DFT results

r2SCAN+rVV10 gives phosphorus pentoxide (P2O5) in P321 a magnetic moment per atom of 0.00 Bohr magnetons per atom.
r²SCAN predicts that chalcopyrite ZnSnN2 in I-42d has a theoretical density of 6.52 g/cm^3 and an energy relative to the most stable decomposition products of 7 meV per atom.
r2SCAN+U gives Cr2GeO5 in C2/c a formation enthalpy of -2.15 eV/atom.
PBE gives Ti2TaNb2Ru5 in R-3m a formation enthalpy of -0.43 eV/atom.
PBE gives Nb6AlSn in Pm-3 a formation enthalpy of -0.17 eV/atom.
r²SCAN gives NaBiV2O6 in P4mm an average volume per atom of 11.3 Å³ per atom.
r²SCAN gives Cu2ZnCl4 in I-4 a formation enthalpy of -0.91 eV/atom.
r²SCAN gives BaBeGe in P63/mmc a theoretical density of 4.86 g/cm^3, an energy relative to the most stable decomposition products of 123 meV per atom, a cohesive energy per atom of 3.59 eV/atom and a D(E_F) of 0.31 per eV per atom.